Computed values

When one Ru atom on free-standing monolayer 1H-MoS2 with three empty S columns about one ring is calculated with RPBE on r2SCAN+rVV10 geometries (remark: not checked against measurements; assumes that the spin changes freely; leaving the opening costs more), the barrier to cross the sheet from its most stable binding site is 1.36 eV. We ran rev-vdW-DF2 on r2SCAN+rVV10 geometries on one Cs atom on suspended single-layer h-BN with a 21.8° tilt GB made of 5-7 rings, N-N bonded (remark: not checked against measurements) and found that its barrier to cross the sheet from its most stable binding site is 9.24 eV.